Compound  Symmetry  Case  Theory  Result
tetragonal BaC2  -  -  CHGNet 0.3.0 (machine-learned potential)  lowest q = 0 optical phonon frequency ν_opt (minus sign if imaginary) 123.6 cm⁻¹
SnZr2HfO8  Amm2, orthorhombic  -  DFT-PBEsol  formation energy from the elements -3.0 eV/atom
Co2LiO3  C2/c, monoclinic  -  DFT-PBE  largest single-site spin moment (m_max) 2.559 Bohr magnetons
Ru2Sr3O7  I4/mmm, tetragonal  under uniaxial strain of -1.5% in the [110] direction  DFT-PBEsol  average transverse strain 0.370 %
ZrHfCo4Si4  C2/m, monoclinic  +1% (010) biaxial strain  DFT-r2SCAN  a-axis lattice constant 10.37 angstrom; lattice parameter b 3.681 angstrom; c-axis length 7.491 angstrom; crystallographic density Dx 7.691 g/cm³; mean NN distance 2.355 angstrom; distance from zirconium to the closest atom in its first coordination shell 2.880 angstrom
Fe2Co3Pt3  R-3m  -  RPBE  total magnetic moment per atom 1.5 μ_B/atom
CrZr2Hf  Pmmm, orthorhombic  -3% (010) biaxial strain  DFT-PBEsol  density of states within about 0.2 eV of the Fermi energy 1.429 states/eV per atom; mean carrier speed at the Fermi energy 3.333 10⁵ m/s; spin polarization around the Fermi energy -17.64 %; largest single-site spin moment (m_max) 2.151 Bohr magnetons; energy difference ΔE with respect to the unstrained lattice 16.43 meV/atom; avg. in-plane stress (+ = tension) -4.502 GPa
Ir4InAgO8  F-43m, cubic  -  SevenNet-0 (machine-learned potential)  formation energy from the elements -0.6 eV/atom
Ge2C3  R3m  -  rVV10  a-axis lattice constant 2.921 angstrom; c-axis length 47.33 angstrom; crystallographic density Dx 5.165 g/cm³; mean NN distance 1.804 angstrom; distance from germanium to the closest atom in its first coordination shell 1.874 angstrom; distance from Ge to its farthest first-shell neighbor 2.555 angstrom
VGaCGe  R3m, rhombohedral  -  PET-OMat-S (machine-learned potential)  lowest q = 0 optical phonon frequency ν_opt (minus sign if imaginary) 74.51 cm⁻¹
3R-WS2  R3m  -1.2% biaxial strain in the (0001) plane  PBE+D3(BJ)  relative change in the (0001) interplanar spacing 0.611 %
Gd2Ni3Ge5  Ibam  -  PBE+U  a-axis lattice constant 9.786 angstrom; lattice parameter b 11.68 angstrom; c-axis length 5.921 angstrom